DFT results

α-OSn by hybrid DFT (HSE06) -> c 5.069 Å; vs measured: c = 4.816 Å (litharge type (B10))